DFT results

Within r2SCAN+D3(BJ)-ATM, a V_In× center in InCuMg2Se4 (space group Cm) (32-atom supercell, referenced to the pure elements) is found to have a defect formation enthalpy ΔHf of 3.32 eV.

Within PET-OMAD-S (machine-learned potential), a V_Zn× center (site 3 of 3) in Ga3InZn4Ca2 (space group P-4m2) (30-atom supercell, referenced to the pure elements) is found to have a defect formation enthalpy ΔHf of 0.68 eV.

A neutral Se vacancy (next to 6 Pb) in MgPb5S2Se4 (space group P-1) (36-atom cell, from the pure elements) was studied in DFT (PBEsol) (remark: doubtful), where its defect formation enthalpy ΔHf equals 2.03 eV.

A neutral As-on-In antisite (site 3 of 5) in In5AlAs6 (space group Pm) (24-atom cell, from the pure elements) was studied in r2SCAN meta-GGA, where its defect formation enthalpy ΔHf equals 1.95 eV.

A Ta_W× center (site 1 of 4) in MoW4Ta2 (space group Cm) (28-atom supercell, referenced to the pure elements) was studied in r2SCAN+SOC (remark: doubtful: it includes the strain energy of another functional's geometry), where its defect formation enthalpy ΔHf equals -0.09 eV.

A V_Sn× center (site 2 of 3) in SnInNi2 (space group Pmm2) (24-atom supercell, referenced to the pure elements) was studied in DFT (PBEsol), where its defect formation enthalpy ΔHf equals 2.83 eV.

Within r2SCAN meta-GGA, a V_As× center (site 2 of 5) in Al5InAs5Sb (space group Cm) (36-atom supercell, referenced to the pure elements) (remark: doubtful) is found to have a defect formation enthalpy ΔHf of 3.77 eV.

Within r2SCAN+rVV10, a V_Ni× center in Ni4PdPt (space group F-43m) (24-atom supercell, referenced to the pure elements) (remark: doubtful: it includes the strain energy of another functional's geometry) is found to have a defect formation enthalpy ΔHf of 0.60 eV.

Within HSE06 hybrid DFT, an Ag_Al× center in AlAg6 (space group R-3) (Al-rich limit, 28-atom supercell) (remark: doubtful: it includes the strain energy of another functional's geometry) is found to have a defect formation enthalpy ΔHf of 0.34 eV.

A V_Mg× center in ZnPd2LaMg (space group I-4m2) (25-atom supercell, referenced to the pure elements) was studied in rev-vdW-DF2 (remark: doubtful: it includes the strain energy of another functional's geometry), where its defect formation enthalpy ΔHf equals 1.41 eV.

Within HSE06 hybrid DFT, a neutral O interstitial in Ba3Sc2ZrO9 (space group P-3m1) (30-atom cell, from the pure elements) (remark: doubtful: it includes the strain energy of another functional's geometry) is found to have a defect formation enthalpy ΔHf of 0.72 eV.

Within HSE06 hybrid DFT, a neutral Ga vacancy in Ba2GaBi5 (space group I4mm) (32-atom cell, from the pure elements) (remark: doubtful: it includes the strain energy of another functional's geometry) is found to have a defect formation enthalpy ΔHf of -0.02 eV.

A V_O× center (5-fold site) in PtCa2O4 (space group Cmmm) (28-atom supercell, referenced to the pure elements) was studied in r2SCAN+D3(BJ), where its defect formation enthalpy ΔHf equals 3.87 eV.

A Si_Sn× center (next to 2 Si and 2 Sn) in SnSi2 (space group P2/m) (Sn-rich limit, 24-atom supercell) was studied in DFT-LDA (remark: doubtful: it includes the strain energy of another functional's geometry), where its defect formation enthalpy ΔHf equals -0.23 eV.

Within HSE06 hybrid DFT, a H_i× center in Ge3Si2 (space group I4_1/amd) (Si-rich limit, 30-atom supercell) (remark: doubtful: it includes the strain energy of another functional's geometry) is found to have a defect formation enthalpy ΔHf of 1.81 eV.

A Bi_Ti× center in BiInTi6 (space group Pm-3) (32-atom supercell, referenced to the pure elements) was studied in HSE06 hybrid DFT (remark: doubtful: it includes the strain energy of another functional's geometry), where its defect formation enthalpy ΔHf equals 0.14 eV.

Within r2SCAN meta-GGA, a C_i× center in InZr4SiC2 (space group P-6m2) (32-atom supercell, referenced to the pure elements) is found to have a defect formation enthalpy ΔHf of 0.46 eV.

Within DFT (PBEsol), a V_La× center (next to 3 Bi and 3 Te) in Bi3La6SbTe2 (space group C2/m) (36-atom supercell, referenced to the pure elements) (remark: doubtful: it relaxed to a cell whose proportions differ from the given one's by over 8%) is found to have a defect formation enthalpy ΔHf of 3.03 eV.

A V_Te× center (site 2 of 5) in Hg4MgTe5 (space group Cm) (30-atom supercell, referenced to the pure elements) was studied in r2SCAN meta-GGA, where its defect formation enthalpy ΔHf equals 1.27 eV.

A Sn_Te× center (site 2 of 2) in Sn4S3Se3Te2 (space group Pm) (24-atom supercell, referenced to the pure elements) was studied in SOGGA11 (remark: doubtful: it includes the strain energy of another functional's geometry), where its defect formation enthalpy ΔHf equals 0.83 eV.

A neutral Co vacancy in Fe3Co (space group Cmmm) (32-atom cell, Co-rich) was studied in r2SCAN meta-GGA, where its defect formation enthalpy ΔHf equals 2.55 eV.

A V_N× center (next to 3 Hf and 3 Nb) in NbHfN2 (space group P-6m2) (48-atom supercell, referenced to the pure elements) was studied in DFT (PBEsol), where its defect formation enthalpy ΔHf equals 3.20 eV.

A Si_Co× center in CoRhScSi2 (space group I-4m2) (25-atom supercell, referenced to the pure elements) was studied in r2SCAN meta-GGA, where its defect formation enthalpy ΔHf equals 1.40 eV.

Within MS1, a V_Hg× center (site 2 of 4) in ZnHg4Se2Te3 (space group Cm) (30-atom supercell, referenced to the pure elements) (remark: doubtful: it includes the strain energy of another functional's geometry) is found to have a defect formation enthalpy ΔHf of 1.43 eV.